First-principles data

Task: estimate the RPBE//r2SCAN+rVV10 result for the reaction SiHCl3(g) + H* → SiHCl2* + HCl(g) (exchange with a surface group; the two bonds swap partners) at a surface Ge atom next to Ge on H-passivated Si(001)-(2×1) (2.36 nm² slab cell) (remark: not checked against measurements).
Answer: activation barrier (from the adsorbed state) 2.20 eV, transition-state energy (relative to the separated reactants) 2.45 eV, reverse barrier (from the adsorbed products) 1.30 eV and overall barrier (largest rise from any state to a later one, desorption included) 2.45 eV

Task: estimate the HSE06-D3(BJ)//r2SCAN+rVV10 result for the reaction Si3H8(g) → SiH(SiH3)2* + H* (dissociative adsorption) at two bonded surface atoms (bare Ge and bare Ge) on otherwise H-terminated Ge(110) (1.36 nm² slab cell) (remark: r2SCAN+rVV10 missed its lab check on barriers).
Answer: activation barrier (from the adsorbed state) 0.75 eV, transition-state energy (relative to the separated reactants) -0.02 eV, reverse barrier 2.05 eV and overall barrier (largest rise from any state to a later one) 0.75 eV

Task: estimate the ωB97M-V//r2SCAN+rVV10 result for the reaction N-H* + AlMe2(OiPr) → N-AlMe(OiPr)* + CH4 (first ligand exchange) on α-cristobalite SiO2(101) with 4.9 NH2 per nm² (1.63 nm² cell) (remark: r2SCAN+rVV10 missed its lab check on barriers; the surface is metastable, as it has a lower form).
Answer: activation barrier (from the adsorbed state) 1.45 eV, transition-state energy (relative to the separated reactants) -0.17 eV and reverse barrier (from the adsorbed products) 2.22 eV

Task: estimate the HSE06-D3(BJ)//r2SCAN+rVV10 with a CCSD(T) cluster correction result for the etch step (*Si)GeHF2 + HF(g) → *SiH + GeHF3(g) (HF breaking the last Ge-Si back bond) on Si(111) with a monolayer of H (one on each outermost Si atom) (periodic slab with a lateral area of 1.15 nm²) (remark: r2SCAN+rVV10 missed its lab check on barriers).
Answer: activation barrier (from the adsorbed state) 2.24 eV, transition-state energy (relative to the separated reactants) 1.94 eV and reverse barrier (from the adsorbed products) 2.18 eV

Task: estimate the rev-vdW-DF2//r2SCAN+rVV10 result for the reaction AlCl3(g) → AlCl2* + Cl* (dissociative adsorption; AlCl2 goes to the N atom and Cl to the Ga atom) at two bonded surface atoms (bare Ga and bare N) on clean GaN(11-20) (1.14 nm² cell) (remark: r2SCAN+rVV10 missed its lab check on barriers).
Answer: activation barrier (from the adsorbed state) 1.54 eV, transition-state energy (relative to the separated reactants) -1.57 eV and reverse barrier 0.19 eV

Q: What does r2SCAN+rVV10 give for the reaction N-ZrCl3* + NH3 → N-ZrCl2(NH2)* + HCl (co-reactant's ligand exchange; following N-H* + ZrCl4 → N-ZrCl3* + HCl; the grafted Zr is bonded to one N and three NH2 of the surface) on β-Si<sub>3</sub>N<sub>4</sub>(0001), surface coverage 6.0 NH<sub>2</sub> nm⁻² and 6.0 NH nm⁻² (1.50 nm² slab cell) (remark: this method missed its lab check on barriers; the saddle may be that of another motion)?
A: The activation barrier (from the adsorbed state) is 1.42 eV, the transition-state energy (relative to the separated reactants) is 0.92 eV, the reverse barrier (from an intermediate) is 1.09 eV and the overall barrier (largest rise from any state to a later one, desorption included) is 1.84 eV.

Q: What does HSE06-D3(BJ)//r2SCAN+rVV10 give for the reaction Ru(PhEt)(Et-chd·H)* + H2 → Ru(Et-chd·H)(H2)* + PhEt (with further changes of bonds) on amorphous Al<sub>2</sub>O<sub>3</sub> (7.2 OH/nm²) after the reaction O-H* + Ru(PhEt)(Et-chd) → O-Ru(PhEt)(Et-chd·H)* (lateral cell area: 1.11 nm²) (remark: not checked against measurements; a higher saddle may lie on the way; a lower path may exist; one patch of a glass that a learned potential made; the slab has a lower form)?
A: The activation barrier (from the adsorbed state) is 0.23 eV and the transition-state energy (relative to the separated reactants) is 0.10 eV.

Q: What does HSE06-D3(BJ)//r2SCAN+rVV10 give for the reaction O-H* + InMe3 → O-InMe2* + CH4 (first ligand exchange) on hydroxylated monoclinic HfO2(001), with 7.6 bridging OH per nm² (1.06 nm² cell) (remark: r2SCAN+rVV10 missed its lab check on barriers)?
A: The activation barrier (from the adsorbed state) is 0.59 eV, the transition-state energy (relative to the separated reactants) is -0.69 eV, the reverse barrier (from the adsorbed products) is 1.73 eV and the overall barrier (largest rise from any state to a later one, desorption included) is 0.59 eV.

Task: estimate the r2SCAN+rVV10 result for the reaction N2H4 → NHNH2* + H* (dissociative adsorption) on 0.25 ML O(hcp)/Ru(0001) in the (2×2) phase (1.01 nm² slab cell) (remark: this method missed its lab check on barriers).
Answer: activation barrier (from the adsorbed state) 0.52 eV, transition-state energy (relative to the separated reactants) -1.31 eV and reverse barrier 0.06 eV

Q: What does HSE06-D3(BJ)//r2SCAN+rVV10 give for the reaction SiH2Cl2(g) → SiHCl2* + H* (dissociative adsorption) at two neighbouring top atoms (bare C and bare C) on otherwise H-covered 4H-SiC(000-1) (0.98 nm² slab cell) (remark: r2SCAN+rVV10 missed its lab check on barriers; a spin crossing wasn't calculated)?
A: The activation barrier (from the adsorbed state) is 0.12 eV, the transition-state energy (relative to the separated reactants) is -0.43 eV, the reverse barrier is 4.50 eV and the overall barrier (largest rise from any state to a later one) is 0.12 eV.

Task: estimate the HSE06-D3(BJ)//r2SCAN+rVV10 result for the reaction BH2* → BH* + H* (decomposition of an adsorbed fragment; the group's H moves to a surface Si atom that is three or more bonds from its site, and its B atom bonds to a surface Si atom that is two bonds from its site) at the two atoms of one dimer (Si-BH2 and Si-H) on otherwise pristine Si(001)-2×1 surface except for one P atom located just underneath the site (2.36 nm² slab cell) (remark: r2SCAN+rVV10 missed its lab check on barriers; its electronic state is in doubt; the surface rearranged as it relaxed).
Answer: activation barrier 1.39 eV and reverse barrier 1.09 eV

Task: estimate the r2SCAN+rVV10 result for the reaction Ti(NMe2)4 → Ti(NMe2)3* + NMe2* (with further changes of bonds; Ti(NMe2)4 = tetrakis(dimethylamido)titanium) on Cu2O(100) with 5.6 bridging OH per nm² (a model of copper's native oxide) (1.43 nm² cell) (remark: this method missed its lab check on barriers).
Answer: activation barrier (from the adsorbed state) 0.58 eV and transition-state energy (relative to the separated reactants) -0.58 eV

Task: estimate the rev-vdW-DF2//r2SCAN+rVV10 result for the reaction MoOCl4 → MoOCl3* + Cl* at a full inhibitor layer of butylphosphonic acid (bound by BuPO3H2 → PC4H10O3* + ½ H2; 5.6 per nm²), less one molecule per cell, on bare TiN(100) slab (lateral cell area: 1.78 nm²) (remark: not checked against measurements; from a constrained structure, not a true saddle; its electronic state is in doubt; the adsorbed precursor is ionized, so this holds only at about one per cell).
Answer: activation barrier (from the adsorbed state) 0.80 eV

Task: estimate the optB88-vdW//r2SCAN+rVV10 result for the reaction Mo(CO)6 → Mo(CO)5* + CO* on clean Pt(111) surface (lateral cell area: 1.07 nm²) (remark: r2SCAN+rVV10 missed its lab check on barriers; a lower, reacted state exists; its electronic state is in doubt).
Answer: activation barrier (from the adsorbed state) 0.09 eV

Q: What does rev-vdW-DF2//r2SCAN+rVV10 give for the reaction MoCl5 → MoCl4* + Cl* at a full inhibitor layer of methanethiol (bound by MeSH → CH3S* + ½ H2; 8.1 per nm²), less one molecule per cell, on clean W(110) surface (lateral cell area: 1.48 nm²) (remark: not checked against measurements; the adsorbed precursor is ionized, so this holds only at about one per cell; the reference layer relaxed to a lower form)?
A: The activation barrier (from the adsorbed state) is 1.31 eV.